DFT results

r2SCAN predicts that Mn at the Ir/TaN coincidence phase boundary, (111) plane of Ir against the Ta-terminated (0001) plane of WC-type TaN (solute occupying the most compressed Ir site, one per 1.02 nm², surface cells matched 16:13, rotated by 13.9°, TaN strained 2.7% and 2.7%) (remark: not checked against measurements; an idealized interface, with no sites tried inside the TaN) has a segregation energy from a substitutional site in bulk Ir (negative if bound) of 0.00 eV.

PBEsol gives Mg at the coincidence interface of Ir(111) with β-Si3N4(0001) (one solute atom per 1.60 nm², matched at 25:3 surface cells, rotated by 30°, Si3N4 strained by 3.2% and 3.2%) (remark: not checked against measurements; an idealized interface, with no sites tried inside the Si3N4) a segregation energy from a substitutional site in bulk Ir (negative if bound) (most stable site) of -1.66 eV.

r2SCAN+rVV10 predicts that Co at the coincidence interface of Ir(111) with two sheets of graphene (substituting on the most open Ir site, one solute atom per 0.83 nm², matched at 13:16 surface cells, rotated by 13.9°, graphene strained by -0.5% and -0.5%) (remark: not checked against measurements; an idealized interface, with no sites tried inside the graphene) has a segregation energy from a substitutional site in bulk Ir (negative if bound) of -0.01 eV.

r2SCAN gives Co at the Σ9 (221)[1-10] symmetric tilt grain boundary in fcc Ir (substituting on the most open Ir site, one solute atom per 0.89 nm²) (remark: this method missed its lab check) a segregation energy from a substitutional site in bulk Ir (negative if bound) of -0.04 eV.